crystal, system, theory, remark, result
adsorbate-free W(110), "C atom (in C3NiO3; bonded to O and Ni) of the adsorbed product of the step Ni(CO)4 → Ni(CO)3* + CO*, coverage 0.88 per nm²", RPBE ΔSCF on r2SCAN+rVV10 geometries, "its lab check passed, but had no case like this; the product may have lower forms", "C 1s binding energy (referenced to the Fermi level, calibrated to one measured line) 285.80 eV"
adsorbate-free Ru(0001), "C atom (bonded to 3 C) of intact adsorbed Pt(MeCp)Me3, coverage 0.99 per nm²", r2SCAN ΔSCF on r2SCAN+rVV10 geometries, "its lab check passed, but had no case like this; partly dissociated, with a bond stretched by over 18%; at best metastable, as a reacted form is lower", "C 1s binding energy (referenced to the Fermi level, calibrated to one measured line) 284.09 eV"
amorphous SiO2 bearing 2.1 trimethylsiloxy (OSiMe3) groups and 2.1 OH per nm², "surface C atom (bonded to 3 H, and to C of the adsorbate; 1.6 Å below the adsorbate-free surface's top heavy atom) beside reacted 3-hexyne (turned into C7H13 (with CH3 from the slab, on Si)), coverage 0.69 per nm²", PBEsol ΔSCF on r2SCAN+rVV10 geometries, "its lab check passed, but had no case like this; one small patch, and a learned potential made the glass; the surface is metastable, as it has a lower form; other products may be lower", "C 1s binding energy (referenced to the vacuum level of the adsorbate-free surface, calibrated to one measured line) 289.28 eV"
(0001) face of GaN with three quarters of its outermost gallium atoms bound to OH and the remainder to H2O, "C atom (in C5HF6O2, which has no bond to the surface; bonded to 3 F and C; one of 2 alike) of reacted hexafluoroacetylacetone (enol) (split into C5HF6O2 (with no bond to the surface) and H (on O)), coverage 0.95 per nm²", HSE06 ΔSCF on r2SCAN+rVV10 geometries, "its lab check passed, but had no case like this; the slab has an unscreened polarization field; the surface is metastable, as it has a lower form; the slab's own field lowers the top's lines by roughly 0.2 eV against the substrate's; other products may be lower", "C 1s binding energy (referenced to the vacuum level of the adsorbate-free surface, calibrated to one measured line) 297.32 eV"